Calculated properties

Q: What does optB88-vdW on rev-vdW-DF2 geometries give for an ordered monolayer of the thiol C10H5F17S (R-SH → RS* + ½ H2, R = 1H,1H,2H,2H-perfluorodecyl) on bare Ag(111) surface (molecules packed at 2.78 per nm², 1 to a cell) (remark: not checked against measurements; noisy by about 0.05 eV)?
A: The work function of the uncoated surface is 4.79 eV.

Q: What does BEEF-vdW on rev-vdW-DF2 geometries give for an ordered monolayer of the thiol C18H38S (R-SH → RS* + ½ H2, R = octadecyl) on bare Au(111) surface (molecules packed at 3.92 per nm², 2 to a cell) (remark: not checked against measurements; without the herringbone reconstruction)?
A: The work function of the uncoated surface is 5.39 eV.

Task: estimate the BEEF-vdW on rev-vdW-DF2 geometries result for an ordered monolayer of the carboxylic acid C9H18O2 (R-COOH → RCOO* + ½ H2, R = octyl) on bare Ta(110) surface (molecules packed at 3.72 per nm², 2 to a cell) (remark: not checked against measurements).
Answer: work function of the uncoated surface 5.01 eV

Task: estimate the optB88-vdW on rev-vdW-DF2 geometries result for an ordered monolayer of the phosphonic acid C11H26NO3P (R-PO(OH)2 → RPO3H* + ½ H2, R = 11-aminoundecyl) on bare Cu(111) (3.64 molecules per nm², 1 per cell) (remark: not checked against measurements; noisy by about 0.05 eV).
Answer: work function of the uncoated surface 5.08 eV